Relaxed structures from a DFT study of Se on Ge's site at the 30° Shockley partial in Ge (Fd-3m)

They can include metastable forms and reference structures, such as a clean host or a free molecule. Learned potentials proposed many of the starting structures, and made any amorphous part.

The defect in the dipole's cell (Ge575Se, charge +2), relaxed in r2SCAN:
576
Lattice="21.4749 -19.7064 0.976 20.3655 19.7064 -0.8394 0 0 16.0607" pbc="T T T"
Ge 12.516 9.418 -0.334
Ge 28.772 10.251 -0.283
Ge 17.225 6.144 -0.161
Ge 26.489 6.967 -0.185
Ge 26.471 9.416 -0.198
Ge 14.854 10.234 -0.217
Ge 14.882 12.706 -0.193
Ge 17.279 3.686 -0.091
Ge 24.239 3.688 -0.074
Ge 24.185 6.141 -0.134
Ge 19.546 6.958 -0.132
Ge 19.527 9.417 -0.149
Ge 21.846 10.234 -0.145
Ge 21.854 12.692 -0.117
Ge 17.222 13.514 -0.127
Ge 24.169 13.513 -0.144
Ge 24.206 15.97 -0.078
Ge 21.938 2.859 -0.049
Ge 17.284 15.975 -0.047
Ge 19.623 16.807 -0.026
Ge 19.745 -0.418 0.089
Ge 15.2 0.405 0.076
Ge 22.044 0.405 0.068
Ge 12.935 -0.429 0.155
Ge 12.971 -2.9 0.287
Ge 26.882 -2.872 0.283
Ge 29.328 -6.954 0.433
Ge 10.748 -6.301 0.459
Ge 31.665 -6.106 0.535
Ge 10.741 -3.894 0.459
Ge 31.681 -3.609 0.5
Ge 8.412 -7.023 0.582
Ge 6.142 -2.896 0.7
Ge 34.047 -2.84 0.884
Ge 6.202 -0.411 0.872
Ge 3.945 0.428 0.969
Ge 41.285 -0.427 1.098
Ge 38.999 0.421 1.16
Ge 4.234 2.885 1.201
Ge 6.604 3.686 1.281
Ge 34.25 -0.394 1.359
Ge 6.649 6.153 1.369
Ge 34.564 3.784 1.503
Ge 34.589 6.22 1.543
Ge 8.998 6.936 1.582
Ge 11.348 10.262 1.644
Ge 32.269 2.996 1.746
Ge 13.713 6.134 1.749
Ge 29.953 7.012 1.676
Ge 29.946 9.453 1.693
Ge 9.598 -0.653 1.793
Ge 11.435 2.809 1.754
Ge 13.755 3.669 1.834
Ge 27.661 6.164 1.811
Ge 16.041 6.957 1.829
Ge 16.031 9.421 1.806
Ge 25.313 10.229 1.82
Ge 25.314 12.679 1.844
Ge 18.457 2.862 1.942
Ge 25.407 2.868 1.936
Ge 20.769 3.682 1.947
Ge 27.695 3.713 1.884
Ge 20.712 6.137 1.886
Ge 23.024 6.957 1.875
Ge 23.002 9.411 1.859
Ge 18.36 10.235 1.854
Ge 18.379 12.696 1.884
Ge 20.704 13.516 1.9
Ge 25.538 0.414 2.041
Ge 20.756 15.974 1.974
Ge 23.078 16.806 1.954
Ge 16.288 -0.42 2.136
Ge 23.242 -0.422 2.069
Ge 30.091 -0.401 2.064
Ge 11.748 0.382 2.135
Ge 18.589 0.409 2.095
Ge 18.772 -16.815 2.193
Ge 21.094 -15.984 2.169
Ge 21.141 -13.526 2.246
Ge 21.065 -3.692 2.212
Ge 16.422 -2.875 2.227
Ge 23.378 -2.874 2.22
Ge 16.532 -12.68 2.306
Ge 23.468 -12.709 2.263
Ge 16.528 -10.231 2.332
Ge 23.481 -10.248 2.297
Ge 18.84 -9.417 2.293
Ge 25.811 -9.436 2.346
Ge 18.813 -6.963 2.28
Ge 25.796 -6.973 2.327
Ge 14.175 -6.163 2.346
Ge 21.127 -6.147 2.271
Ge 14.129 -3.709 2.292
Ge 28.08 -3.69 2.331
Ge 28.125 -6.155 2.411
Ge 9.582 -3.01 2.433
Ge 30.398 -2.831 2.416
Ge 32.238 0.64 2.38
Ge 30.494 -10.283 2.514
Ge 11.898 -9.456 2.456
Ge 11.883 -7.017 2.479
Ge 32.847 -6.958 2.579
Ge 7.256 -6.218 2.609
Ge 7.277 -3.779 2.654
Ge 35.195 -6.172 2.782
Ge 7.574 0.374 2.8
Ge 35.249 -3.705 2.87
Ge 37.614 -2.899 2.945
Ge 2.831 -0.428 2.969
Ge 0.548 0.418 3.026
Ge 37.896 -0.441 3.164
Ge 35.645 0.406 3.261
Ge 7.801 2.821 3.271
Ge 35.708 2.89 3.445
Ge 10.176 6.077 3.626
Ge 33.431 7.023 3.568
Ge 10.172 3.581 3.687
Ge 31.093 3.893 3.703
Ge 31.095 6.299 3.693
Ge 12.511 6.934 3.728
Ge 12.517 9.418 3.682
Ge 28.788 10.239 3.732
Ge 26.5 6.974 3.828
Ge 26.477 9.424 3.817
Ge 14.854 10.234 3.801
Ge 14.88 12.704 3.826
Ge 14.95 2.853 3.887
Ge 28.868 2.893 3.877
Ge 17.271 3.68 3.927
Ge 24.247 3.688 3.941
Ge 17.217 6.14 3.856
Ge 24.196 6.142 3.88
Ge 19.54 6.956 3.884
Ge 19.526 9.415 3.866
Ge 21.845 10.235 3.87
Ge 21.861 12.694 3.897
Ge 17.218 13.513 3.895
Ge 24.179 13.515 3.869
Ge 24.226 15.973 3.933
Ge 28.897 0.425 4.028
Ge 21.946 2.862 3.966
Ge 17.277 15.973 3.975
Ge 19.612 16.805 3.997
Ge 19.793 -0.415 4.095
Ge 26.637 -0.419 4.092
Ge 15.076 0.401 4.124
Ge 22.092 0.409 4.076
Ge 22.225 -16.817 4.168
Ge 17.643 -15.973 4.222
Ge 24.564 -15.988 4.193
Ge 17.594 -3.694 4.235
Ge 19.897 -2.869 4.209
Ge 12.767 -0.455 4.233
Ge 17.677 -13.517 4.292
Ge 24.622 -13.527 4.274
Ge 19.993 -12.698 4.264
Ge 26.962 -12.718 4.342
Ge 19.996 -10.241 4.296
Ge 15.371 -9.416 4.349
Ge 22.316 -9.426 4.301
Ge 15.347 -6.967 4.342
Ge 22.292 -6.969 4.288
Ge 24.614 -6.158 4.318
Ge 17.654 -6.147 4.289
Ge 24.556 -3.7 4.251
Ge 12.972 -2.902 4.309
Ge 26.87 -2.867 4.294
Ge 13.071 -10.254 4.432
Ge 26.986 -10.248 4.368
Ge 29.334 -6.955 4.443
Ge 29.326 -9.438 4.491
Ge 10.701 -6.17 4.483
Ge 31.673 -6.103 4.542
Ge 10.684 -3.707 4.491
Ge 31.689 -3.609 4.483
Ge 8.408 -7.019 4.599
Ge 6.186 -2.928 4.707
Ge 6.397 -0.46 4.822
Ge 34.079 -2.862 4.87
Ge 4.094 0.406 4.938
Ge 32.314 0.638 4.945
Ge 34.453 -0.428 5.236
Ge 41.242 -0.43 5.16
Ge 38.964 0.42 5.222
Ge 4.257 2.875 5.205
Ge 6.618 3.676 5.277
Ge 6.658 6.147 5.374
Ge 34.59 3.788 5.467
Ge 34.599 6.224 5.544
Ge 32.3 2.994 5.598
Ge 9.003 6.934 5.592
Ge 29.947 7.029 5.733
Ge 29.944 9.464 5.737
Ge 11.347 10.264 5.659
Ge 11.404 2.791 5.785
Ge 13.702 6.122 5.769
Ge 27.659 6.165 5.832
Ge 16.033 6.949 5.847
Ge 16.028 9.415 5.822
Ge 25.311 10.227 5.836
Ge 30.271 -0.372 5.941
Ge 13.737 3.651 5.855
Ge 27.699 3.712 5.875
Ge 20.714 6.138 5.898
Ge 23.025 6.957 5.886
Ge 23.001 9.41 5.873
Ge 18.359 10.229 5.87
Ge 18.383 12.691 5.897
Ge 25.309 12.675 5.866
Ge 20.708 13.514 5.913
Ge 18.461 2.863 5.954
Ge 25.409 2.868 5.958
Ge 20.771 3.683 5.96
Ge 20.765 15.973 5.983
Ge 23.089 16.807 5.962
Ge 16.324 -0.421 6.103
Ge 23.225 -0.421 6.12
Ge 18.615 0.41 6.079
Ge 25.515 0.414 6.094
Ge 18.766 -16.814 6.209
Ge 21.089 -15.981 6.191
Ge 21.063 -3.691 6.231
Ge 16.427 -2.876 6.234
Ge 23.375 -2.874 6.236
Ge 21.139 -13.522 6.264
Ge 16.539 -12.674 6.311
Ge 23.465 -12.702 6.282
Ge 16.531 -10.226 6.346
Ge 23.483 -10.241 6.313
Ge 18.843 -9.414 6.309
Ge 18.813 -6.961 6.3
Ge 25.805 -6.964 6.34
Ge 21.126 -6.147 6.289
Ge 14.135 -3.711 6.314
Ge 28.1 -3.67 6.333
Ge 11.575 0.356 6.257
Ge 11.898 -9.455 6.441
Ge 25.814 -9.429 6.363
Ge 11.887 -7.019 6.442
Ge 14.181 -6.164 6.354
Ge 28.137 -6.141 6.417
Ge 30.432 -2.809 6.402
Ge 30.495 -10.286 6.527
Ge 32.841 -6.957 6.592
Ge 7.249 -6.225 6.633
Ge 9.55 -2.999 6.582
Ge 7.256 -3.788 6.704
Ge 35.188 -6.172 6.802
Ge 35.239 -3.704 6.885
Ge 2.898 -0.425 6.934
Ge 7.39 0.412 6.924
Ge 37.597 -2.894 6.966
Ge 0.612 0.417 7.006
Ge 37.785 -0.427 7.214
Ge 9.528 -0.647 7.256
Ge 35.506 0.462 7.291
Ge 7.765 2.844 7.305
Ge 35.677 2.926 7.452
Ge 10.167 6.082 7.645
Ge 33.436 7.028 7.571
Ge 10.154 3.588 7.709
Ge 31.141 3.73 7.663
Ge 31.142 6.19 7.691
Ge 12.506 6.935 7.745
Ge 12.516 9.419 7.695
Ge 26.489 6.968 7.842
Ge 26.471 9.417 7.833
Ge 14.854 10.233 7.817
Ge 28.772 10.253 7.752
Ge 14.883 12.704 7.839
Ge 14.964 2.853 7.899
Ge 28.866 2.898 7.881
Ge 17.278 3.686 7.94
Ge 17.224 6.144 7.87
Ge 24.185 6.142 7.897
Ge 19.545 6.959 7.899
Ge 19.527 9.417 7.882
Ge 21.846 10.234 7.886
Ge 21.855 12.692 7.915
Ge 17.223 13.512 7.905
Ge 24.17 13.514 7.887
Ge 29.075 0.452 7.957
Ge 21.939 2.86 7.982
Ge 24.24 3.689 7.953
Ge 17.285 15.973 7.981
Ge 24.206 15.97 7.954
Ge 19.624 16.806 8.007
Ge 19.746 -0.417 8.123
Ge 26.764 -0.418 8.073
Ge 15.199 0.405 8.106
Ge 22.046 0.406 8.102
Ge 22.24 -16.818 8.175
Ge 17.632 -15.972 8.237
Ge 24.577 -15.99 8.198
Ge 19.889 -2.871 8.225
Ge 12.934 -0.429 8.185
Ge 17.671 -13.514 8.305
Ge 24.628 -13.529 8.282
Ge 19.99 -12.698 8.28
Ge 19.998 -10.239 8.312
Ge 22.319 -9.424 8.317
Ge 22.299 -6.965 8.302
Ge 24.622 -6.151 8.33
Ge 17.643 -6.146 8.306
Ge 17.586 -3.691 8.252
Ge 24.564 -3.692 8.262
Ge 12.97 -2.9 8.318
Ge 26.888 -2.87 8.3
Ge 26.969 -12.726 8.352
Ge 26.987 -10.254 8.381
Ge 13.054 -10.232 8.445
Ge 15.366 -9.421 8.364
Ge 15.336 -6.971 8.36
Ge 29.325 -9.441 8.504
Ge 29.327 -6.956 8.456
Ge 10.748 -6.3 8.49
Ge 10.741 -3.894 8.49
Ge 31.67 -3.61 8.487
Ge 8.412 -7.022 8.617
Ge 31.664 -6.105 8.558
Ge 6.143 -2.896 8.732
Ge 34.046 -2.871 8.888
Ge 6.203 -0.411 8.907
Ge 3.947 0.428 9.005
Ge 41.296 -0.429 9.143
Ge 39.011 0.418 9.195
Ge 4.235 2.885 9.232
Ge 34.308 -0.422 9.273
Ge 6.604 3.686 9.313
Ge 6.649 6.153 9.4
Ge 34.591 3.799 9.499
Ge 34.595 6.235 9.558
Ge 8.998 6.936 9.613
Ge 32.284 3.053 9.719
Ge 29.956 7.011 9.702
Ge 29.947 9.452 9.73
Ge 11.347 10.262 9.674
Ge 9.599 -0.653 9.823
Ge 11.434 2.809 9.785
Ge 13.713 6.135 9.78
Ge 27.663 6.165 9.838
Ge 16.031 9.421 9.838
Ge 13.755 3.669 9.865
Ge 27.698 3.712 9.887
Ge 20.711 6.137 9.916
Ge 16.04 6.957 9.861
Ge 23.023 6.957 9.905
Ge 23.002 9.411 9.89
Ge 18.359 10.235 9.886
Ge 25.313 10.229 9.85
Ge 18.378 12.696 9.916
Ge 25.314 12.678 9.875
Ge 20.704 13.516 9.932
Ge 32.249 0.654 10.007
Ge 18.456 2.862 9.972
Ge 25.41 2.867 9.962
Ge 20.768 3.682 9.977
Ge 20.756 15.974 10.006
Ge 23.077 16.805 9.987
Ge 23.253 -0.42 10.1
Ge 30.093 -0.428 10.068
Ge 18.585 0.408 10.126
Ge 25.554 0.413 10.055
Ge 18.774 -16.816 10.213
Ge 21.096 -15.984 10.198
Ge 21.066 -3.69 10.243
Ge 23.379 -2.873 10.247
Ge 16.286 -0.42 10.167
Ge 11.748 0.383 10.165
Ge 21.142 -13.525 10.276
Ge 16.539 -12.674 10.33
Ge 23.469 -12.708 10.294
Ge 23.482 -10.247 10.327
Ge 18.843 -9.414 10.322
Ge 18.815 -6.961 10.311
Ge 21.128 -6.145 10.301
Ge 14.129 -3.709 10.323
Ge 16.422 -2.875 10.258
Ge 16.531 -10.226 10.36
Ge 25.812 -9.436 10.376
Ge 25.797 -6.972 10.356
Ge 14.174 -6.163 10.377
Ge 28.128 -6.157 10.436
Ge 28.077 -3.692 10.352
Ge 30.407 -2.854 10.428
Ge 30.493 -10.284 10.543
Ge 11.898 -9.456 10.486
Ge 11.883 -7.017 10.511
Ge 9.582 -3.009 10.463
Ge 32.844 -6.957 10.603
Ge 7.256 -6.217 10.642
Ge 7.278 -3.779 10.685
Ge 35.19 -6.171 10.814
Ge 7.577 0.374 10.831
Ge 35.241 -3.7 10.893
Ge 37.607 -2.899 10.971
Ge 2.833 -0.429 11.006
Ge 0.549 0.418 11.065
Ge 37.867 -0.437 11.189
Ge 35.596 0.433 11.26
Ge 7.802 2.822 11.302
Ge 35.71 2.906 11.455
Ge 33.435 7.016 11.591
Ge 10.173 3.581 11.718
Ge 31.083 3.863 11.705
Ge 10.177 6.078 11.656
Ge 31.102 6.286 11.721
Ge 12.516 9.419 11.712
Ge 12.511 6.934 11.759
Ge 26.477 9.422 11.847
Ge 14.853 10.237 11.833
Ge 28.787 10.239 11.764
Ge 14.949 2.853 11.917
Ge 28.847 2.91 11.902
Ge 17.217 6.139 11.886
Ge 24.195 6.142 11.91
Ge 19.54 6.956 11.914
Ge 26.499 6.972 11.855
Ge 19.526 9.414 11.896
Ge 21.845 10.235 11.9
Ge 14.876 12.709 11.859
Ge 21.861 12.693 11.927
Ge 17.215 13.516 11.925
Ge 24.179 13.514 11.9
Ge 28.908 0.448 12.022
Ge 21.945 2.861 11.994
Ge 17.271 3.679 11.957
Ge 24.246 3.687 11.966
Ge 17.27 15.979 12.007
Ge 24.227 15.972 11.964
Ge 19.606 16.806 12.027
Ge 19.792 -0.415 12.123
Ge 26.642 -0.423 12.119
Ge 22.09 0.408 12.101
Ge 22.224 -16.817 12.198
Ge 17.653 -15.973 12.247
Ge 24.564 -15.987 12.224
Ge 19.895 -2.87 12.238
Ge 15.074 0.401 12.154
Ge 17.675 -13.516 12.319
Ge 24.622 -13.526 12.305
Ge 19.993 -12.699 12.294
Ge 19.995 -10.24 12.327
Ge 22.317 -9.426 12.331
Ge 22.292 -6.968 12.318
Ge 24.616 -6.157 12.347
Ge 17.652 -6.148 12.319
Ge 17.593 -3.695 12.265
Ge 24.553 -3.7 12.28
Ge 12.972 -2.902 12.34
Ge 26.871 -2.87 12.318
Ge 12.767 -0.455 12.263
Ge 26.962 -12.718 12.373
Ge 26.986 -10.248 12.398
Ge 15.371 -9.419 12.379
Ge 15.346 -6.969 12.373
Ge 13.07 -10.257 12.461
Ge 29.326 -9.44 12.522
Ge 29.331 -6.956 12.472
Ge 10.7 -6.171 12.514
Ge 10.683 -3.708 12.522
Ge 31.671 -3.621 12.506
Ge 8.408 -7.02 12.632
Ge 31.673 -6.117 12.575
Ge 6.186 -2.926 12.738
Ge 34.049 -2.874 12.9
Ge 6.401 -0.46 12.853
Ge 4.099 0.407 12.969
Se 32.269 0.641 12.984
Ge 41.216 -0.427 13.189
Ge 4.257 2.875 13.235
Ge 34.488 -0.431 13.278
Ge 38.925 0.423 13.26
Ge 6.618 3.677 13.307
Ge 6.658 6.147 13.404
Ge 34.625 3.769 13.507
Ge 34.586 6.219 13.578
Ge 9.004 6.934 13.623
Ge 32.293 3.084 13.657
Ge 11.347 10.262 13.691
Ge 11.404 2.791 13.815
Ge 13.702 6.122 13.8
Ge 29.951 7.012 13.765
Ge 29.946 9.454 13.765
Ge 13.738 3.651 13.885
Ge 27.689 3.713 13.914
Ge 20.714 6.138 13.928
Ge 27.655 6.166 13.861
Ge 16.033 6.949 13.877
Ge 23.025 6.956 13.916
Ge 16.028 9.415 13.851
Ge 23.001 9.409 13.903
Ge 18.359 10.231 13.899
Ge 25.311 10.226 13.866
Ge 18.382 12.692 13.926
Ge 25.309 12.674 13.896
Ge 20.708 13.515 13.942
Ge 30.105 -0.418 14.026
Ge 18.461 2.862 13.984
Ge 25.401 2.868 13.985
Ge 20.771 3.682 13.989
Ge 20.763 15.974 14.012
Ge 23.087 16.807 13.991
Ge 16.324 -0.421 14.132
Ge 23.22 -0.423 14.142
Ge 18.614 0.409 14.107
Ge 25.512 0.414 14.119
Ge 18.759 -16.813 14.245
Ge 21.086 -15.982 14.222
Ge 21.137 -13.522 14.295
Ge 16.535 -12.687 14.344
Ge 23.465 -12.701 14.312
Ge 23.483 -10.238 14.343
Ge 18.839 -9.42 14.34
Ge 18.809 -6.965 14.33
Ge 21.123 -6.15 14.319
Ge 14.135 -3.713 14.344
Ge 21.061 -3.694 14.26
Ge 16.426 -2.876 14.264
Ge 23.372 -2.876 14.267
Ge 11.576 0.356 14.288
Ge 16.525 -10.235 14.376
Ge 25.817 -9.426 14.394
Ge 25.805 -6.958 14.372
Ge 14.18 -6.166 14.385
Ge 28.088 -3.659 14.368
Ge 11.898 -9.46 14.472
Ge 11.887 -7.023 14.472
Ge 28.144 -6.139 14.451
Ge 30.455 -2.842 14.459
Ge 30.494 -10.286 14.559
Ge 32.84 -6.957 14.629
Ge 9.55 -2.999 14.613
Ge 7.248 -6.224 14.663
Ge 7.255 -3.787 14.734
Ge 35.182 -6.161 14.833
Ge 35.226 -3.686 14.934
Ge 37.588 -2.891 15
Ge 2.893 -0.425 14.958
Ge 0.604 0.418 15.029
Ge 7.393 0.412 14.954
Ge 37.728 -0.42 15.249
Ge 9.53 -0.647 15.287
Ge 7.766 2.845 15.335
Ge 35.424 0.472 15.413
Ge 35.671 2.931 15.522
Ge 33.435 7.017 15.614
Ge 10.155 3.589 15.74
Ge 10.168 6.082 15.676
Ge 31.142 6.172 15.724
Ge 31.131 3.698 15.778
Ge 12.506 6.935 15.775
Ge 14.965 2.852 15.929
Ge 28.84 2.903 15.925
Ge 26.727 -0.425 16.108
Ge 29.028 0.462 16.071
Ge 22.237 -16.818 16.207
Ge 24.576 -15.99 16.227
Ge 17.631 -15.974 16.276
Ge 17.666 -13.517 16.342
Ge 24.627 -13.529 16.313
Ge 19.986 -12.7 16.312
Ge 19.996 -10.242 16.343
Ge 22.317 -9.425 16.348
Ge 22.296 -6.967 16.332
Ge 17.641 -6.148 16.337
Ge 17.585 -3.693 16.282
Ge 24.558 -3.695 16.294
Ge 19.888 -2.872 16.256
Ge 26.968 -12.726 16.382
Ge 26.988 -10.253 16.412
Ge 15.364 -9.426 16.396
Ge 15.335 -6.975 16.39
Ge 24.62 -6.153 16.363
Ge 13.052 -10.24 16.477
Ge 29.325 -9.439 16.536
